Computed values

MoSi2-type Ti2Pd [I4/mmm], at 600 K by r2SCAN → phonon frequency at which cumulative κ<sub>lat</sub> reaches 50% of the total 62 1/cm, phonon frequency at which cumulative κ<sub>lat</sub> reaches 90% of the total 226 1/cm
cubic Rh<sub>3</sub>Cr [No. 221], T/K = 300 by r2SCAN → phonon frequency at which cumulative κ<sub>lat</sub> reaches 50% of the total 127 1/cm, phonon frequency at which cumulative κ<sub>lat</sub> reaches 90% of the total 184 1/cm
tetragonal FeCo<sub>2</sub>F<sub>6</sub> [No. 136], T/K = 300 by r2SCAN+U → phonon frequency at which cumulative κ<sub>lat</sub> reaches 50% of the total 81 1/cm, phonon frequency at which cumulative κ<sub>lat</sub> reaches 90% of the total 197 1/cm
rhombohedral manganese phosphorus trisulfide [No. 148], T/K = 600 by r2SCAN+rVV10 → phonon frequency at which cumulative κ<sub>lat</sub> reaches 50% of the total 45 1/cm, phonon frequency at which cumulative κ<sub>lat</sub> reaches 90% of the total 105 1/cm
monoclinic Ti<sub>4</sub>GeSi<sub>3</sub> [No. 11], T/K = 300 by r2SCAN → phonon frequency at which cumulative κ<sub>lat</sub> reaches 50% of the total 91 1/cm, phonon frequency at which cumulative κ<sub>lat</sub> reaches 90% of the total 193 1/cm
cubic Mn<sub>4</sub>Be<sub>3</sub>Si<sub>3</sub>O<sub>12</sub>Se [No. 218], T/K = 300 by r2SCAN+U → phonon frequency at which cumulative κ<sub>lat</sub> reaches 50% of the total 50 1/cm, phonon frequency at which cumulative κ<sub>lat</sub> reaches 90% of the total 136 1/cm
tetragonal MgCu<sub>2</sub>O<sub>4</sub> [No. 141], T/K = 600 by r2SCAN → phonon frequency at which cumulative κ<sub>lat</sub> reaches 50% of the total 99 1/cm, phonon frequency at which cumulative κ<sub>lat</sub> reaches 90% of the total 268 1/cm
bronze-phase titanium dioxide, T/K = 300 by r2SCAN → phonon frequency at which cumulative κ<sub>lat</sub> reaches 50% of the total 77 1/cm, phonon frequency at which cumulative κ<sub>lat</sub> reaches 90% of the total 297 1/cm
orthorhombic Er<sub>2</sub>SrS<sub>4</sub> [No. 62], T/K = 300 by r2SCAN → phonon frequency at which cumulative κ<sub>lat</sub> reaches 50% of the total 42 1/cm, phonon frequency at which cumulative κ<sub>lat</sub> reaches 90% of the total 105 1/cm
monoclinic dysprosium tantalate [No. 13], T/K = 600 by r2SCAN → phonon frequency at which cumulative κ<sub>lat</sub> reaches 50% of the total 68 1/cm, phonon frequency at which cumulative κ<sub>lat</sub> reaches 90% of the total 378 1/cm
ε-molybdenum trioxide, T/K = 300 by r2SCAN+rVV10 → phonon frequency at which cumulative κ<sub>lat</sub> reaches 50% of the total 86 1/cm, phonon frequency at which cumulative κ<sub>lat</sub> reaches 90% of the total 392 1/cm
beta-B2O3 [Cmc21], at 300 K by r2SCAN → phonon frequency at which cumulative κ<sub>lat</sub> reaches 50% of the total 169 1/cm, phonon frequency at which cumulative κ<sub>lat</sub> reaches 90% of the total 371 1/cm
PbSb2O6-type CaSb2O6 [P-31m], at 300 K by r2SCAN → phonon frequency at which cumulative κ<sub>lat</sub> reaches 50% of the total 86 1/cm, phonon frequency at which cumulative κ<sub>lat</sub> reaches 90% of the total 217 1/cm
orthorhombic MnRb<sub>2</sub>S<sub>2</sub> [No. 72], T/K = 300 by r2SCAN+rVV10 → phonon frequency at which cumulative κ<sub>lat</sub> reaches 50% of the total 33 1/cm, phonon frequency at which cumulative κ<sub>lat</sub> reaches 90% of the total 122 1/cm
hexagonal AgBaP [No. 194], T/K = 600 by r2SCAN+rVV10 → phonon frequency at which cumulative κ<sub>lat</sub> reaches 50% of the total 57 1/cm, phonon frequency at which cumulative κ<sub>lat</sub> reaches 90% of the total 108 1/cm
rhombohedral MnMgN<sub>2</sub> [No. 166], T/K = 300 by r2SCAN → phonon frequency at which cumulative κ<sub>lat</sub> reaches 50% of the total 167 1/cm, phonon frequency at which cumulative κ<sub>lat</sub> reaches 90% of the total 341 1/cm